DFT results

| Formula | System | Functional | Remark | Result |
|---|---|---|---|---|
| amorphous Si$_3$N$_4$ with surface densities of 4.3 NH$_2$ and 4.3 NH per nm² | reaction N-[C3H7Cl2Si]* + HfCl4 → N-HfCl3* + [C3H7Cl2Si]Cl at a full inhibitor layer of trichloro(propyl)silane (bound by Si(nPr)Cl3 + H* → SiC3H7Cl2* + HCl; 2.6 per nm²), A = 1.16 nm² per cell | HSE06-D3(BJ)//r2SCAN+rVV10 | not checked against measurements; a higher saddle may lie on the way; its edge-sharing tetrahedra may be unusually reactive; one patch of a glass that a learned potential made; the slab has a lower form | transition-state level, with the zero of energy at the separated reactants 2.12 eV; activation barrier from the adsorbed state 2.89 eV |
| vacuum-separated ZrO$_2$ (001) slab containing 6 cation planes and constructed from the non-centrosymmetric orthorhombic structure (space group Pca2_1) | polar axis along c, under +3% biaxial strain, clean surfaces labeled by the as-cut polarization | r2SCAN+rVV10 | not checked against measurements | total energy of the uncleaved crystal at matching strain relative to that of undeformed monoclinic bulk (space group P21/c) 111.5 meV per cation |
| InGaZnO$_4$ (amorphous) | Ga atom (bonded to 4 O at 1.81 to 1.90 Å), undefected host, quenched structure no. 3 | r2SCAN with semicore states | such values missed their lab check; a learned potential made the glass | ⁷¹Ga quadrupole coupling C_Q (eQV_zz/h) 11.3 MHz |
| reaction Hacac* → acac* + H* on Ru/Si-terminated CsCl-type RuSi(110) | Hacac: acetylacetone (enol), acac: acetylacetonate | optB88-vdW//rev-vdW-DF2 | not checked against measurements | reaction energy at infinite separation of the adsorbed species -0.13 eV |
| fluorine-terminated silicon (111) with one fluorine atom on each outermost silicon atom | surface F atom (bonded to Hf of the adsorbate; 0.1 Å above the adsorbate-free surface's top heavy atom) beside reacted HfCl4 (split into Cl3FHf (with F from the slab, on F) and Cl (on Si)), 0.87 nm⁻² coverage | r2SCAN on r2SCAN+rVV10 geometries | an idealized termination; other products may be lower | Q$_{Bader}$ of F (ground state) -0.73 e; F Bader charge (core-hole state, incl. hole charge) -0.02 e |
| bare Mo(110) surface | inhibitor layer of 1,3-dimethylimidazol-2-ylidene (bound by IMe → C5H7N2* + ½ H2), A = 1.54 nm² per cell | RPBE//r2SCAN+rVV10 | r2SCAN+rVV10 missed its lab check on layers' densities and losses | full-layer coverage, until sites run out or further molecules gain over 2.0 eV less than the first 2.6 molecules per nm² |
| O at the Ir/TaN coincidence phase boundary, (111) plane of Ir against the N-terminated (0001) plane of WC-type TaN | 1 solute per 1.02 nm², 16:13 surface unit cell match, twist angle 13.9°, TaN strain 2.7% and 2.7% | r²SCAN | not checked against measurements; an idealized interface, with no sites tried inside the TaN; the fracture surfaces are metastable; the host has moments that may be an artifact | surface segregation energy, substitutional solute in bulk Ir to the TaN fracture surface, negative if bound -5.52 eV |
| two-atom system of uncharged He and Ca in free space | lowest state identified, negative values mean the calcium end is negative | scalar-relativistic r2SCAN | - | electric dipole moment μ(r = 3.25 Å) -0.87 D; electric dipole moment μ(r = 3.5 Å) -0.60 D; electric dipole moment μ(r = 3.75 Å) -0.41 D |